DFT results

monoclinic Ni2Mg2Si3 (C2/m) was studied in DFT (PBEsol), where its volume per atom equals 13.9 Å3/atom. cubic Rh3IrTa12 (Fm-3) was studied in OFR2 (remark: doubtful: it includes the strain energy of another functional's geometry), where its formation enthalpy equals -0.37 eV/atom. Within EAM (force field), Co3NiCu2 (P4mm) (+1% biaxial strain in the (001) plane) is found to have an E_strain of 1.019 meV/atom and a mean in-plane stress (negative in compression) of 1.419 GPa. Within DFT (PBEsol), rhombohedral AlGa4PN6 (R3) is found to have an electron effective mass m* of 0.49 mₑ. Within optPBE-vdW, monoclinic BiYO2Te (P2_1/m) is found to have a harmonic average of the effective mass of holes over crystal directions of 0.401 mₑ. HfZrGa2 (C2) was studied in PET-MAD-S 1.6 (machine-learned potential), where its volume per atom equals 18.8 Å3/atom. tetragonal NiHfC2 (P4/nmm) was studied in DFT (PBEsol), where its volume per atom equals 9.9 Å3/atom. rhombohedral Zn5In2 (R-3m) was studied in PET-OMAD-S (machine-learned potential), where its volume per atom equals 18.4 Å3/atom. tetragonal Ga2ZnCo9 (P4/mmm) (at the lattice parameters of Cu9ZnGa2) was studied in DFT (r2SCAN), where its magnetic moment equals 1.30 μB per atom. Within DFT (PBEsol), tetragonal Mo5W2Ta (P4_2/mmc) is found to have a volume per atom of 15.6 Å3/atom. monoclinic C22H18B2 (P2_1/c) (pressure: 2 GPa) was studied in HSE06+D3, where its computed bandgap energy equals 2.73 eV. tetragonal In5AgLa (P4/mmm) was studied in SevenNet-0 (machine-learned potential), where its volume per atom equals 26.3 Å3/atom.